Ta5C3As2 [R-3m]; PET-OMat-S (machine-learned potential) (remark: without LO-TO splitting); highest zone-center phonon frequency 642 cm⁻¹